First-principles data

Calculations on ordered Hf0.5Zr0.5SnO3 (Pc, #7) with r²SCAN+rVV10 yield a mass density of 6.52 g cm⁻³, an E_hull (compound itself excluded from the hull) of 70 meV/atom and a cohesive energy of 6.48 eV atom⁻¹.
Calculations on Ti3CTe (Pnma) with r²SCAN+rVV10 yield a total magnetic moment per atom of 0.00 μ_B/atom.
With r²SCAN, we obtain for La4Nb6O19 (I23, #197) a formation energy from the elements of -3.18 eV atom⁻¹.
Calculations on CuSiO3 (P4/m, #83) with r²SCAN+U+rVV10 yield a formation energy from the elements of -2.11 eV atom⁻¹.
With r²SCAN+rVV10, we obtain for AgBi2GaO5 (Pc) a V/N of 14.9 Å³ per atom.
Calculations on LiBe4In4Al5Si6N20 (Pc, #7) with G0W0 with the Bethe-Salpeter equation (from r²SCAN) (remark: estimated for the indirect exciton, with the direct one at 4.87 eV) yield a calculated G0W0+BSE optical gap of 4.70 eV.
With BEEF-vdW against the same mixture relaxed again, we obtain for YPtAuCd (F-43m) (compare: mixture) a formation energy from competing phases (BEEF-vdW) of -1 meV/atom.
With r²SCAN+rVV10, we obtain for VSbF8 (P-1, #2) (remark: the magnetic order is undecided) a largest atomic magnetic moment of 1.52 Bohr magnetons, a saturation magnetisation μ_0M_s of 0.17 T and a min(E_non-FM) − E_FM of 0.0 meV per magnetic atom.
Calculations on the SrMgZr3CN4(0001) surface (R3m, #160) with r²SCAN yield a surface energy per unit area of 1.57 J m-2.
Calculations on LuCo4Ge2 (P42/mnm, #136) with r²SCAN yield a total magnetic moment per atom of 0.87 μ_B/atom.
Calculations on AgMnSbO4F2 (P21/c, #14) with r²SCAN+U+rVV10 yield a calculated minimum vertical gap between the valence and conduction bands of 1.04 eV.
Calculations on CuIn2GeO6 (Pnma) with r²SCAN yield a mass density of 5.91 g cm⁻³, an E_hull (compound itself excluded from the hull) of 149 meV/atom and a cohesive energy of 4.44 eV atom⁻¹.
Calculations on Zr6MnRu3Al2O2 (P4mm, #99) with r²SCAN (remark: the magnetic order is undecided) yield a largest atomic magnetic moment of 3.55 Bohr magnetons, a saturation magnetisation μ_0M_s of 0.16 T, an absolute DOS spin polarization at E_F of 15 % and a min(E_non-FM) − E_FM of 0.0 meV per magnetic atom.
Calculations on Y2Mg4C3Se (P21/m) with r²SCAN yield a V/N of 19.1 Å³ per atom.
With r²SCAN, we obtain for Mn4Fe3Se8 (P-3m1, #164) a largest atomic magnetic moment of 4.22 Bohr magnetons, a saturation magnetisation μ_0M_s of 0.24 T, an absolute DOS spin polarization at E_F of 100 % and a min(E_non-FM) − E_FM of -192 meV per magnetic atom.
With r²SCAN+rVV10, we obtain for MgSeO3 (P-1, #2) a mass density of 4.27 g cm⁻³ and a cohesive energy of 4.39 eV atom⁻¹.
Calculations on Lu2Zn2O5 (P42/m) with r²SCAN yield a mass density of 7.93 g cm⁻³, an E_hull (compound itself excluded from the hull) of 140 meV/atom and a cohesive energy of 5.60 eV atom⁻¹.
Calculations on Ti2Cr2GaC3 (P63/mmc, #194) (double counting: fixed, bands: r2scan, kelvin: 600) with r²SCAN+DMFT at 600 K with a fixed double counting yield a magnetic-ion contribution to the states at the poorer edge of the DMFT gap (0 if there is no gap or a wide band sets it) of 0.00 %.
Calculations on the VCrCo2Si2(1 0 -1) surface (P21/m, #11) with r²SCAN yield a WF of 4.32 eV.
Calculations on the K3BiTe3(1 1 1) surface (P213, #198) with r²SCAN+rVV10 yield a surface energy per unit area of 0.34 J m-2.
With r²SCAN, we obtain for Zn3O (Pmc21, #26) a mass density of 6.60 g cm⁻³, an E_hull (compound itself excluded from the hull) of 60 meV/atom, a cohesive energy of 2.57 eV atom⁻¹ and a total DOS at the Fermi energy of 0.14 per eV per atom.
Calculations on the FrNdCdPo2Te(0 4 1) surface (Cmcm, #63) with r²SCAN+rVV10 yield a surface energy per unit area of 0.43 J m-2.
With r²SCAN+rVV10, we obtain for Zn3Sn3P4 (P-1) a calculated band gap E_g of 0.00 eV.
Calculations on Ag2BiIO6 (R3) with r²SCAN+rVV10 yield a B_0 of 80 GPa.
Calculations on Fe2MnGe (P4/mmm, #123) with r²SCAN yield a mass density of 8.09 g cm⁻³, a cohesive energy of 4.20 eV atom⁻¹ and a total DOS at the Fermi energy of 0.398 per eV per atom.
With r²SCAN+rVV10, we obtain for Ag2TaNbTe5 (P1, #1) a total magnetic moment per atom of 0.00 μ_B/atom.
Calculations on Cu3ZnFe8O16 (P1, #1) with r²SCAN+U yield a formation energy from the elements of -1.49 eV atom⁻¹.
Calculations on LiTa2H6 (R-3m, #166) with r²SCAN yield a mass density of 9.09 g cm⁻³, an E_hull (compound itself excluded from the hull) of -4 meV/atom, a cohesive energy of 3.72 eV atom⁻¹ and a total DOS at the Fermi energy of 0.27 per eV per atom.
With r²SCAN+rVV10, we obtain for BiMg3O5 (P-1, #2) a mass density of 6.01 g cm⁻³, an E_hull (compound itself excluded from the hull) of 57 meV/atom and a cohesive energy of 4.82 eV atom⁻¹.
Calculations on Ba5Mn2Cu2Al2As6Te2 (I-4m2) with r²SCAN yield a calculated band gap E_g of 0.19 eV.
With vdW-DF3-opt2, we obtain for Rb2YSbSe2S2 (R-3m, #166) a calculated band gap E_g of 0.92 eV.
Calculations on Co4Ni (R-3m) with r²SCAN yield a V/N of 10.7 Å³ per atom.